DFT results

IrF$_{5}$(ads) → IrF$_{4}$(ads) + F(ads) on the Ir(100) surface / rev-vdW-DF2 (remark: this method missed its lab check) / activation barrier from the adsorbed reactant: 0.45 eV
reaction Si2Cl6* → 2 SiCl3* on Si-terminated PtSi(011) (axes b < a < c) precovered with 3.8 PF3 per nm², supercell area of 1.58 nm² / rev-vdW-DF2 (remark: this method missed its lab check on clean surfaces' barriers; the layer has a lower arrangement that the search missed; the surface itself rearranges; only an estimate, as no saddle converged) / activation barrier from the adsorbed reactant: 1.06 eV / energy of the transition state relative to the gas-phase reactant: 0.60 eV
reaction Rh(C2H4)2(acac)* → Rh(CH3C(O)CHC(CH2)O)(C2H4)2* + H* on Rh(211) precovered with 5.6 CH3 per nm², 1.78 nm² cell, acac: acetylacetonate / r²SCAN+rVV10//rev-vdW-DF2 (remark: the same calculation in rev-vdW-DF2 missed its lab check on clean surfaces' barriers; the slab's lower magnetic state isn't used) / activation barrier from the adsorbed reactant: 0.58 eV / energy of the transition state relative to the gas-phase reactant: -0.98 eV
reaction MoH2Cp2* → MoHCp2* + H* on Mo(321) precovered with 10.8 H per nm², supercell area of 1.67 nm² / optB88-vdW//rev-vdW-DF2 (remark: the same calculation in rev-vdW-DF2 missed its lab check on clean surfaces' barriers; an adsorbate's ring lies on the surface, and has nearly left its metal) / activation barrier from the adsorbed reactant: 0.09 eV
CH$_{3}$CH$_{2}$OH* dissociation to CH$_{3}$CHOH* + H* on CH$_{3}$/Ru(0001) with 5.9 CH$_{3}$ species/nm², supercell area of 1.02 nm² / optB88-vdW//rev-vdW-DF2 (remark: the same calculation in rev-vdW-DF2 missed its lab check on clean surfaces' barriers) / activation barrier from the adsorbed reactant: 0.96 eV / reverse activation barrier from the separately adsorbed products: 0.96 eV / energy of the transition state relative to the gas-phase reactant: 0.27 eV
CHCHCHCHCHCH(ads) → CHCHCHCHCCH(ads) + H(ads) on the W(110) surface / r²SCAN+rVV10//rev-vdW-DF2 (remark: the same calculation in rev-vdW-DF2 missed its lab check) / activation barrier from the adsorbed reactant: 0.13 eV
CH$_{3}$CH$_{2}$CHC(ads) → CH$_{3}$CHCHC(ads) + H(ads) on the Pt(111) surface / optB88-vdW//rev-vdW-DF2 (remark: the same calculation in rev-vdW-DF2 missed its lab check) / activation barrier from the adsorbed reactant: 0.86 eV
iodine transfer from cyclo[CH(SiI$_{2}$)CHCHCHCH]* to the Ni/Si-terminated NiSi(010) surface (axes b < a < c), giving cyclo[CH(SiI)CHCHCHCH]* + I* / optB88-vdW//rev-vdW-DF2 (remark: the same calculation in rev-vdW-DF2 missed its lab check; a bond is so stretched that an adsorbate may be little more than its pieces) / activation barrier from the adsorbed reactant: 0.08 eV
Al(iPr-amd)(CH$_{3}$)$_{2}$* → Al(CH$_{3}$)$_{2}$* + iPr-amd* on the Al-terminated Ni$_{2}$Al$_{3}$(10-11) surface, iPr-amd: N,N'-diisopropylacetamidinate / r²SCAN+rVV10//rev-vdW-DF2 (remark: the same calculation in rev-vdW-DF2 missed its lab check; the saddle has no imaginary mode on a rigid slab; the barrier may be far too high, as the path may not begin at the reactant's lowest pose; the saddle is mainly another motion than the bond's breaking) / activation barrier from the adsorbed reactant: 0.57 eV / energy of the transition state relative to the gas-phase reactant: -1.29 eV
reaction SiCl$_{4}$* → SiCl$_{3}$* + Cl* on Ru/Si-terminated CsCl-type RuSi(110) precovered with 12.3 F per nm², supercell area of 0.97 nm² / r²SCAN+rVV10//rev-vdW-DF2 (remark: the same calculation in rev-vdW-DF2 missed its lab check on clean surfaces' barriers; the surface itself rearranges; the layer rearranges into a lower form than its reference; an adsorbed state may be short-lived; the layer has a lower arrangement that the search missed; counts from the reactant's rearranged layer; the top may be too high, as its layer is in a higher form than the reactant's; may include a further rebuilding of the surface; only an estimate, as no saddle converged; DFT didn't follow the whole path) / activation barrier from the adsorbed reactant: 3.02 eV
dissociation of MoO$_{2}$Br$_{2}$* into MoOBr$_{2}$* and O* on the Si-terminated (112) surface of tetragonal MoSi$_{2}$ precovered with 16.9 Si/nm², supercell area of 1.24 nm² / r²SCAN+rVV10//rev-vdW-DF2 (remark: the same calculation in rev-vdW-DF2 missed its lab check on clean surfaces' barriers; the surface itself rearranges; the layer rearranges into a lower form than its reference; the layer has a lower arrangement that the search missed; the barrier may be too high, as the path starts above the reactants' lowest state; counts from the reactant's rearranged layer; the top may be too high, as its layer is in a higher form than the reactant's) / activation barrier from the adsorbed reactant: 0.64 eV
reaction Rh(CH2CHCH2)(CO)2* → Rh(CH2CCH2)(CO)2* + H* on Si-terminated MnP-type RhSi(011) (axes b < a < c) precovered with 3.8 N(CH3)2 per nm², supercell area of 1.58 nm² / rev-vdW-DF2 (remark: this method missed its lab check on clean surfaces' barriers; the barrier may be too low, as DFT didn't follow the whole path) / activation barrier from the adsorbed reactant: 1.74 eV / energy of the transition state relative to the gas-phase reactant: -0.40 eV / energy of the transition state less that on the clean surface, both relative to the gas: 0.61 eV
WOCl$_{4}$* dissociation into WCl$_{4}$* and O* on the Si-terminated (112) surface of tetragonal WSi$_{2}$ with 18.5 preadsorbed W atoms per nm², supercell area of 1.24 nm² / r²SCAN+rVV10//rev-vdW-DF2 (remark: the same calculation in rev-vdW-DF2 missed its lab check on clean surfaces' barriers; an adsorbed state may be short-lived; it may split as it lands; the barrier may be far too high, as the path may not begin at the reactant's lowest pose; the saddle has no imaginary mode on a rigid slab; the layer is metastable; further bonds break past the saddle) / activation barrier from the adsorbed reactant: 0.76 eV
Si$_{3}$H$_{8}$* → SiH$_{3}$SiH$_{2}$SiH$_{2}$* + H* on Si-precovered Co/Si-terminated CoSi(100) (13.7 Si/nm²), supercell area of 1.17 nm² / rev-vdW-DF2 (remark: this method missed its lab check on clean surfaces' barriers) / activation barrier from the adsorbed reactant: 0.65 eV / reverse activation barrier from the separately adsorbed products: 1.69 eV / energy of the transition state relative to the gas-phase reactant: 0.07 eV
AlFI* → AlI* + F* on the Al-terminated NiAl(100) surface / RPBE//rev-vdW-DF2 / activation barrier from the adsorbed reactant: 0.45 eV
acac* → CH$_{3}$CCHC(CH$_{3}$)O* + O* on Co/Si-terminated CoSi$_{2}$(110), acac: acetylacetonate / RPBE//rev-vdW-DF2 / activation barrier from the adsorbed reactant: 0.67 eV